DFT results

reduced-density amorphous InGaZnO4 (ρ = 4.75 g cm⁻³), O atom (bonded to 1 In, 1 Ga and 1 Zn; 2.42 Å from the defect) at an O vacancy holding two H (charge +2; as one H on metal and a hydroxyl; the missing O was bonded to 2 In, 1 Ga and 1 Zn; nearest metals Zn at 2.0 Å, Ga at 2.1 Å, In at 2.6 Å, In at 2.7 Å and Ga at 3.3 Å) by r²SCAN (remark: such values missed their lab check; a learned potential made the glass) => ¹⁷O NMR quadrupolar coupling parameter C_Q 4.70 MHz, η_Q 0.13
amorphous Ga-Zn oxide (Ga:Zn = 1:2), O atom (bonded to 1 Ga and 2 Zn; 3.75 Å from the defect) at an O vacancy (charge 0; the missing O was bonded to 1 Ga and 2 Zn; nearest metals Zn at 1.4 Å, Ga at 1.5 Å, Zn at 2.2 Å, Ga at 3.2 Å and Ga at 3.5 Å) by HSE06 on r2SCAN geometries (remark: such values missed their lab check; a learned potential made the glass) => ¹⁷O NMR quadrupolar coupling parameter C_Q 5.90 MHz
amorphous InGaZnO_x (In/Ga/Zn molar ratio 1/1/2), O atom (neighbours Zn at 1.93 Å (which has 4 O), In at 2.08 Å (5 O), In at 2.17 Å (6 O); 3.85 Å from the defect) at an O vacancy holding two H (charge 0; as two H on metals; the missing O was bonded to 3 In and 1 Zn; nearest metals In at 2.1 Å, Zn at 2.3 Å, In at 2.5 Å, In at 2.6 Å and Zn at 3.4 Å) by LAK on r2SCAN geometries (remark: such values missed their lab check; a learned potential made the glass; includes a lasting rearrangement of the glass) => ¹⁷O NMR quadrupolar coupling parameter C_Q 4.00 MHz, η_Q 0.52
amorphous In-Zn-O with In:Zn = 1:3, O atom (bonded to 2 In and 2 Zn at 1.98 to 2.20 Å), defect-free quenched configuration #2 by LAK on r2SCAN geometries (remark: such values missed their lab check; a learned potential made the glass) => ¹⁷O NMR quadrupolar coupling parameter C_Q 1.30 MHz
amorphous InGaZnO_x (In/Ga/Zn molar ratio 10/1/1), O atom (bonded to 3 In and 1 Zn at 2.10 to 2.25 Å), defect-free quenched configuration #3 by r2SCAN with semicore states (remark: such values missed their lab check; a learned potential made the glass) => ¹⁷O NMR quadrupolar coupling parameter C_Q 2.69 MHz
amorphous InGaZnO_x (In/Ga/Zn molar ratio 1/4/1), O atom (bonded to 2 Ga and 1 Zn at 1.83 to 1.92 Å), defect-free quenched configuration #1 by HSE06 on r2SCAN geometries (remark: such values missed their lab check; a learned potential made the glass) => ¹⁷O NMR quadrupolar coupling parameter C_Q 5.01 MHz
amorphous InGaZnO_x (In/Ga/Zn molar ratio 5/1/3), O atom (bonded to 2 In and 2 Zn; 3.01 Å from the defect) at interstitial H (charge +1; as a hydroxyl; nearest metals Zn at 2.2 Å, Ga at 2.4 Å, In at 2.5 Å, In at 2.8 Å and In at 2.9 Å) by r²SCAN (remark: such values missed their lab check; a learned potential made the glass) => ¹⁷O NMR quadrupolar coupling parameter C_Q 2.33 MHz, η_Q 0.61
amorphous InGaZnO_x (In/Ga/Zn molar ratio 2/2/1), O atom (bonded to 1 In and 2 Ga; 2.54 Å from the defect) at interstitial H (charge -1; as a hydroxyl; nearest metals In at 2.6 Å, In at 2.6 Å, In at 2.8 Å, Zn at 3.1 Å and In at 3.2 Å) by HSE06 on r2SCAN geometries (remark: such values missed their lab check; a learned potential made the glass; metals trap two of the electrons, and in HSE06 such forms are almost never as stable as charge +1; includes a lasting rearrangement of the glass) => ¹⁷O NMR quadrupolar coupling parameter C_Q 5.15 MHz